{"compound": "hexagonal Nb2VC", "space_group": "P63/mmc", "method": "SevenNet-l3i5 (machine-learned potential)", "Voigt–Reuss–Hill shear modulus [GPa]": 48.17, "VRH Young's modulus [GPa]": 132.2, "elastic stiffness constant C11 [GPa]": 240.5, "elastic stiffness constant C12 [GPa]": 127.7, "elastic stiffness constant C13 [GPa]": 140.1, "elastic stiffness constant C33 [GPa]": 265.4}
{"compound": "cubic Ba3SnO5", "space_group": "P-43m", "system": "same cell size and shape as Ba3GeO5", "method": "r²SCAN", "Voigt–Reuss–Hill shear modulus [GPa]": 18.83, "VRH Young's modulus [GPa]": 53.06, "elastic stiffness constant C11 [GPa]": 111.1, "elastic stiffness constant C12 [GPa]": 89.33, "elastic stiffness constant C44 [GPa]": 27.22}
{"compound": "CoNi3Se4", "space_group": "P-43m", "method": "MACE-MPA-0 (machine-learned potential)", "Voigt–Reuss–Hill shear modulus [GPa]": 18.83, "VRH Young's modulus [GPa]": 48.64, "elastic stiffness constant C11 [GPa]": 61.01, "elastic stiffness constant C12 [GPa]": 27.76, "elastic stiffness constant C44 [GPa]": 20.47, "Poisson's ratio ν_H in the Hill approximation": 0.291}
{"compound": "orthorhombic Ca2Zn4AlSn3", "space_group": "C222", "method": "PET-OMat-S (machine-learned potential)", "Voigt–Reuss–Hill shear modulus [GPa]": 19.28, "VRH Young's modulus [GPa]": 51.11, "Poisson's ratio ν_H in the Hill approximation": 0.326, "speed of sound (longitudinal, polycrystalline) [km/s]": 3.756, "transverse sound velocity v_t of the polycrystalline aggregate [km/s]": 1.911, "elastic-constant Debye temperature T_D [K]": 224.8}
{"compound": "half-Heusler ScNiSb", "space_group": "F-43m", "method": "SevenNet-0 (machine-learned potential)", "Voigt–Reuss–Hill shear modulus [GPa]": 31.24, "VRH Young's modulus [GPa]": 84.60, "elastic stiffness constant C11 [GPa]": 141.4, "elastic stiffness constant C12 [GPa]": 74.05, "elastic stiffness constant C44 [GPa]": 29.70, "Poisson's ratio ν_H in the Hill approximation": 0.354}
{"compound": "monoclinic Ag2Sn5", "space_group": "C2/m", "method": "PET-OMat-S (machine-learned potential)", "remark": "doubtful", "Voigt–Reuss–Hill shear modulus [GPa]": 12.91, "VRH Young's modulus [GPa]": 35.79, "Poisson's ratio ν_H in the Hill approximation": 0.386, "speed of sound (longitudinal, polycrystalline) [km/s]": 3.006, "transverse sound velocity v_t of the polycrystalline aggregate [km/s]": 1.296, "elastic-constant Debye temperature T_D [K]": 149.2}
{"compound": "tetragonal cadmium monosulfide (CdS)", "space_group": "P42/mnm", "method": "Stillinger-Weber (force field)", "Voigt–Reuss–Hill shear modulus [GPa]": 32.50, "VRH Young's modulus [GPa]": 83.37, "elastic stiffness constant C11 [GPa]": 93.26, "elastic stiffness constant C12 [GPa]": 55.53, "elastic stiffness constant C13 [GPa]": 39.31, "elastic stiffness constant C33 [GPa]": 121.0, "measured": "CdS (P63mc): shear modulus 15 GPa; CdS (hexagonal, P63mc): Young's modulus 42 GPa (293 K, polycrystal average from single-crystal data)"}
{"compound": "Mg3ErTe4", "space_group": "Cmmm", "method": "PET-OMat-S (machine-learned potential)", "Voigt–Reuss–Hill shear modulus [GPa]": 21.27, "VRH Young's modulus [GPa]": 54.78, "Poisson's ratio ν_H in the Hill approximation": 0.287, "speed of sound (longitudinal, polycrystalline) [km/s]": 3.566, "transverse sound velocity v_t of the polycrystalline aggregate [km/s]": 1.948, "elastic-constant Debye temperature T_D [K]": 213.5}